DFT results

MACE-MPA-0 (machine-learned potential) predicts that CoPdNi₂Si₈ (Cm, no. 8) (+0.8% biaxial strain in the (001) plane) has a strain energy of 0.858 meV per atom and an average in-plane normal stress (+ tensile, − compressive) of 1.228 GPa. DFT-PBE predicts that SnGe2Si2 (R3m) (at 1 GPa) has a cell parameter a of 4.098 Å, a unit-cell parameter c of 50.21 Å, a D_calc of 4.367 g/cm³ and an average nearest-neighbor distance of 2.454 Å. DFT-PBEsol predicts that GeSi7 (R3) (-4.5% biaxial strain in the (0001) plane) has a density of states N(E) averaged over approximately EF ± 0.2 eV of 0.177 states/eV per atom, a strain energy of 44.87 meV per atom and an average in-plane normal stress (+ tensile, − compressive) of -8.846 GPa. DFT-PBEsol gives cubic SrZrO3 (Pm-3m) (remark: without LO-TO splitting) a maximum zone-center phonon frequency (no LO-TO splitting) of 570 cm^-1. rev-vdW-DF2 predicts that Pb₂BiNbO₆ (Pmm2, no. 25) (at 2 GPa) has a computed energy gap of 1.22 eV. DFT-r2SCAN predicts that a 2D sheet of VO₂ has a work function of 6.72 eV. DFT-HSE06 predicts that In₂PAs (Pmn2₁, no. 31) (+1.5% shear strain between [010] and [001]) has a computed energy gap of 0.91 eV. GFN1-xTB (tight binding) gives ZrTi₃O₈ (C222, no. 21) (+2% uniaxial strain along [001], other dimensions held) (remark: doubtful) an average electron effective mass of 1.33 m₀.